Computed values

* Tl3KBr6 [P21/c]: r2SCAN+SOC valence spin splitting 0.00 meV, valence spin splitting coefficient α 0.00 eV Å, conduction spin splitting 0.00 meV, conduction spin splitting coefficient α 0.00 eV Å
* ScAgRbCl5 [C2/c]: r2SCAN+SOC valence spin splitting 0.00 meV, valence spin splitting coefficient α 0.00 eV Å, conduction spin splitting 0.00 meV, conduction spin splitting coefficient α 0.00 eV Å
* KH4Cl5 [I41/a]: r2SCAN+SOC valence spin splitting 0.00 meV, valence spin splitting coefficient α 0.00 eV Å, conduction spin splitting 0.00 meV, conduction spin splitting coefficient α 0.00 eV Å
* Tl3FrBr8 [P-3m1]: r2SCAN+SOC valence spin splitting 0.00 meV, valence spin splitting coefficient α 0.00 eV Å, conduction spin splitting 0.00 meV, conduction spin splitting coefficient α 0.00 eV Å
* KB21H18 [C2]: r2SCAN+SOC valence spin splitting 0.00 meV, conduction spin splitting 0.00 meV
* SiO2 [P-1]: r2SCAN+SOC valence spin splitting 0.00 meV, valence spin splitting coefficient α 0.00 eV Å, conduction spin splitting 0.00 meV, conduction spin splitting coefficient α 0.00 eV Å
* SnNa2K3P3 [Cmce]: r2SCAN+SOC valence spin splitting 0.00 meV, valence spin splitting coefficient α 0.00 eV Å, conduction spin splitting 0.00 meV, conduction spin splitting coefficient α 0.00 eV Å
* PtCsIO6 [P312]: r2SCAN+SOC valence spin splitting 130 meV, conduction spin splitting 160 meV